2H-NbLiS2 (P6_3/mmc, No. 194), at a pressure of 3 GPa; PBEsol; lowest ω_opt(Γ) (< 0 if imaginary): 68.19 cm⁻¹; lattice thermal conductivity at 300 K, averaged over x, y and z: 17.80 W/(m K); basal-plane (⊥ c) lattice thermal conductivity at T = 300 K: 23.86 W/(m K); lattice thermal conductivity κL along c at 300 K: 5.673 W/(m K); direction-averaged lattice contribution to the thermal conductivity at 300 K with every element isotopically pure: 18.16 W/(m K)